First-principles data

Tl2VTe3O12 [R-3m] by r2SCAN meta-GGA -> E_form -1.3 eV atom⁻¹